{"compound": "Nb2VS4(10-1)", "space_group": "P2_1/m", "method": "r²SCAN", "γ_surf [J/m2]": 0.82}
{"compound": "Rh2HfGa(100)", "space_group": "I4/mmm", "method": "r²SCAN", "γ_surf [J/m2]": 2.15}
{"compound": "W26C27(021)", "space_group": "Amm2", "method": "r²SCAN", "γ_surf [J/m2]": 3.67}
{"compound": "Ni16Pt16Ge6Si24BAs(001)", "space_group": "P1", "system": "NSP calculation", "method": "r²SCAN", "γ_surf [J/m2]": 0.89}
{"compound": "Ta5MoTe4(010)", "space_group": "Cmmm", "method": "DFT-LDA", "γ_surf [J/m2]": 0.15}
{"compound": "Nb2Mo7C6O2N2(10-11)", "space_group": "P6_3/mmc", "method": "r²SCAN", "remark": "perhaps lowered by a distortion", "γ_surf [J/m2]": 3.69}
{"compound": "CsRh4Ge3(0001)", "space_group": "R-3m", "method": "r2SCAN+rVV10", "γ_surf [J/m2]": 0.53}
{"compound": "BeGa2GeAs4(211)", "space_group": "I-42m", "method": "r²SCAN", "γ_surf [J/m2]": 0.86}
{"compound": "Ru4Pt3(0001)", "space_group": "R-3m", "method": "r²SCAN", "γ_surf [J/m2]": 1.14}
{"compound": "germanium arsenide(0001)", "space_group": "R3m", "method": "r²SCAN", "γ_surf [J/m2]": 0.09}
{"compound": "alumina(10-10)", "space_group": "P6_3/mmc", "method": "r²SCAN", "γ_surf [J/m2]": 1.69, "experiment": "Al2O3 (phase not stated): mean surface energy 0.905 J/m² (face)"}
{"compound": "VMnP(112)", "space_group": "Pnma", "method": "r²SCAN", "γ_surf [J/m2]": 1.75}